| crystal | space group | case | method | theoretical E_g^dir [eV] | lab value |
|---|---|---|---|---|---|
| chalcopyrite-type ZnGeP2 | - | -1.5% isotropic strain within the (110) plane | revM06 | 3.105 | unstrained ZnGeP2 (I-42d): smallest direct gap 2.34 eV (300 K, reflectance spectra) |
| WLiNaO4 | I-4 | - | evGW0@r2SCAN | 7.986 | - |